Simulation summary

| Crystal | Symmetry | Case | Functional | Remark | Result |
|---|---|---|---|---|---|
| TaMn4Al3 | No. 123 | (110) face, 10.6 Å thick film | r2SCAN meta-GGA | - | nearest-neighbor distance averaged over all atoms 2.595 Å; vertical distance between the film's topmost and bottommost nuclei 9.212 Å; smallest interatomic separation 2.586 Å |
| Mo2Co3Si4 | No. 44 | - | SevenNet-0 (machine-learned potential) | - | atomic volume 14 Å³ per atom |
| C40 TaGe2 | - | - | AM05 | - | DOS within ~0.4 eV of EF 0.322 states/eV per atom |
| NpB2 | P6/mmm | neutral B vacancy, 24-atom cell, B-rich | r2SCAN meta-GGA | - | E_f 2.5 eV |
| Rb2TeO2F4 | - | (110) thin film, t_film ≈ 10 Å, surface ∥ parent {10-10}_hex, K replacing the outermost Rb | HSE06 hybrid DFT | - | ionization energy 7.5 eV |
| NbWSe2Te2 | No. 8 | - | r2SCAN+rVV10 | - | DOS within ~0.4 eV of EF 0.569 states/eV per atom |
| Hf4ZrS5Se5 | No. 8 | ultrathin sheet, 2 layers thick | r2SCAN+rVV10 | doubtful | ionization energy 6.0 eV |
| CdHgTe2 | No. 156 | Cd(Te)× (site 6 of 6), periodic cell with 36 atoms | r2SCAN meta-GGA | - | average displacement of first-nearest-neighbor atoms away from the defect site 0.021 Å; maximum host-atom displacement Δr_max 0.386 Å |
| Fe2TiO5 | No. 15 | Co(Fe), 1 out of 8 | HSE06 hybrid DFT | - | lattice parameter along the a axis 10.13 Å; cell length b 5.008 Å; lattice constant c 7.009 Å; ⟨dNN⟩ (dopant site, 6-fold coordination) 2.019 Å; atomic volume change ΔΩ/Ω0 -0.230 % |
| TaNb6Mo2 | C2/m | (001) surface, 9.2 Å film | HSE06 hybrid DFT | - | DOS within ~0.2 eV of EF 0.740 states/eV per atom |
| Fe2IrAl3 | No. 123 | - | MACE-MPA-0 (machine-learned potential) | - | atomic volume 12 Å³ per atom |
| Sr5Au2Ga | No. 69 | V(Sr)× (4-fold site), periodic cell with 32 atoms | r2SCAN+D3(BJ)-ATM | - | DOS within ~0.4 eV of EF 0.696 states/eV per atom |
| CuSnSbSe3 | No. 11 | (010) face, 10.0 Å thick film | HSE06 hybrid DFT | - | calculated band gap 0.9 eV |
| La4Y4Bi3Sb | I4mm | - | r2SCAN+D3(BJ)+SOC | - | ΔHf -0.9 eV per atom |
| MnGa2O4 | No. 12 | (110) face, 14.3 Å thick film | r2SCAN meta-GGA | not the ground state | conduction band minimum below the vacuum level 3.8 eV |
| TiCoP | No. 62 | - | MS1 | - | calculated band gap 0.0 eV |
| LaOH | R-3m | - | DFT (PBEsol) | - | atomic volume 15 Å³ per atom |
| Zr4Cd2O | No. 2 | - | HSE12s | - | calculated band gap 0.0 eV |
| SrMgAu2Zn | No. 5 | - | DFT (PBEsol) | - | lattice parameter along the a axis 5.917 Å; cell length b 12.34 Å; lattice constant c 4.033 Å; crystallographic density Dx 8.791 g/cc; nearest-neighbor distance averaged over all atoms 2.732 Å; average distance from Au to its 5 nearest neighbors 2.787 Å |
| W5Mo4 | No. 12 | (100) face, 18.9 Å thick film | HSE06 hybrid DFT | - | calculated band gap 0.0 eV |
| Ni2CuAl5 | No. 160 | - | DFT (PBEsol) | - | softest optical mode frequency at q = 0 (negative if unstable) 60.57 cm-1 |
| Hf2Pt9Ga | No. 123 | V(Pt)× (site 3 of 4), 24-atom supercell, elemental reference states | DFT (PBEsol) | - | E_f 2.4 eV |
| Ta5NbW6 | Immm | (001) surface, 13.6 Å film | HSE06 hybrid DFT | - | DOS within ~0.2 eV of EF 0.667 states/eV per atom |
| ZrNb3Ru | No. 160 | - | MS-PBEl | - | calculated band gap 0.0 eV |
| MgZn2Se3 | No. 119 | - | DFT (PBEsol) | - | bulk elastic modulus 58 GPa |
| In3Ga5Se6S2 | No. 6 | In(Ga)× (site 2 of 5), 32-atom supercell, elemental reference states | r2SCAN meta-GGA | doubtful: it includes the strain energy of another functional's geometry | E_f 0.1 eV |
| Sr4MnRe3Si4 | No. 121 | - | DFT (PBEsol) | not the ground state | ΔHf -0.2 eV per atom |
| Au6In | No. 123 | Cd(In), 1 out of 4 | DFT (PBEsol) | - | energy of substitution -0.1 eV |
| Fe3Pt | No. 194 | (10-10) face, 11.2 Å thick film | MEAM (force field) | - | surface formation energy 2.4 J/m² |
| LuScS2Br2 | - | Se(Br) (next to 2 Lu) in a sheet, 1 out of 12 | SevenNet-0 (machine-learned potential) | - | energy of substitution 1.9 eV |
| FePd7 | No. 225 | V(Pd)× (next to 12 Pd), periodic cell with 32 atoms | PBEsol+DMFT | - | maximum dynamically screened moment of a d shell in the paramagnetic state 3.067 μ_B; largest equal-time local magnetic moment of any d shell 3.156 μ_B |
| CdSn2S3 | No. 44 | - | MS-PBEl | - | calculated maximum bandgap in the neighbourhood of the Fermi energy 0.440 eV; calculated E_LUMO − E_HOMO 0.440 eV |